Simulation summary

| compound | space group | system | functional | result |
|---|---|---|---|---|
| intermetallic TaMnFeSn | F-43m, no. 216 | - | SCAN | calculated smallest valence-to-conduction band gap at the same k-point 0.765 eV |
| copper selenide (Cu2Se) | C2/m, no. 12 | at the lattice parameters of Cu2Te | r2SCAN+D3(BJ) | electronic DOS in a window of about ±0.2 eV centered on the Fermi energy 0.122 states/eV per atom |
| niobium vanadium molybdenum boride (NbV2MoB4) | Amm2, no. 38 | - | PBEsol | K0 294 GPa |
| rubidium manganese tin sulfide (Rb2MnSnS4) | I-42m, no. 121 | - | Hartree-Fock | net magnetic moment μ 0.0 μB/atom |